compound  symmetry  method  result
potassium yttrium plutonium sulfide (K₃Y₂PuS₆)  C2/m  DFT-HSE06  calculated smallest valence-to-conduction band separation at the same k-point 2.79 eV
potassium lanthanum scandium selenide (K₃La₂ScSe₆)  C2/m  r2SCAN+rVV10  E_above_hull 24 meV atom⁻¹; cohesive energy of the solid 4.64 eV atom⁻¹; mass density 4.24 g/cc
strontium iron oxide (Sr₁₀Fe₁₀O₂₉)  Pmmm  r2SCAN+U  formation energy from the elements -2.3 eV atom⁻¹
Sc-Hf-Zr compound ScHf₂Zr₃  P-62m  DFT-r2SCAN  partial DOS of Sc 3d states at E_F per eV and Sc atom 0.38; partial DOS of Hf 5d states at E_F per eV and Hf atom 0.51; partial DOS of Zr 4d states at E_F per eV and Zr atom 0.74
CaInSnBi  Pmmm  r2SCAN+rVV10  reflectance at 450 nm 72 %; reflectance at 550 nm 75 %; reflectance at 633 nm 75 %; reflectance at 650 nm 75 %
C10H16Cl4N6Pd  P-1  r2SCAN+rVV10  stiffness coefficient c45 0.3 GPa; stiffness coefficient c46 -1.8 GPa; stiffness coefficient c56 3.3 GPa
Ti-Ni-Pd compound Ti₂Ni₃Pd₃  Pmmm  DFT-r2SCAN  formation energy from the elements -0.5 eV atom⁻¹
α-Hf(HPO₄)₂·H₂O  -  r2SCAN+rVV10  nearest-neighbour H–O distance 0.97 Å; nearest-neighbour P–O distance 1.52 Å; nearest-neighbour Hf–O distance 2.04 Å